Simulation summary

Calculations on an unsupported (101) slab of rutile TiO2 (space group P42/mnm) containing 6 cation layers (2×1 cell, with 2 × (O replaced by 2 F) on each face per 50 Å² cell) with PBEsol on r2SCAN+rVV10 geometries (remark: not checked against measurements; these methods wrongly put other TiO2 phases below rutile) yield an energy relative to the bulk rutile (P42/mnm) phase and free HF and H2O at 0 K of -13.9 meV per cation.